Formula  System  Method  Remark  Result
near-interfacial oxygen vacancy in the HfO2/Ge(001) system  interface no. 2, lower (001) face of Ge/amorphous HfO2, 3.5 Å from the interface into the HfO2, site coordinated by 3 Hf  HISS  one site in one model; the defect moves or rebonds away from this site; a lower structure may be missing; the same calculation in HSE06 missed its lab check  energy of the +2/0 charge transition level above the valence-band maximum of germanium 0.69 eV
near-interfacial oxygen vacancy in the Al2O3/Ge(001) system  0.6 Å into a-Al2O3 from interface 2 (lower Ge(001)/a-Al2O3 interface), site bonded to 1 Al and 2 Ge  HISS  one site in one model; one charge is only metastable; the same calculation in HSE06 missed its lab check  energy of the 0/-1 charge transition level above the valence-band maximum of germanium 1.84 eV
P substituting for Ge near the interface between GeO2 and Ge(001)  in the germanium, 3.6 Å away from interface 1  TASK  one site in one model; a metastable level in HSE06; the same calculation in HSE06 missed its lab check  energy of the +1/0 charge transition level above the valence-band maximum of germanium 0.51 eV; energy of the 0/-1 charge transition level above the valence-band maximum of germanium 0.32 eV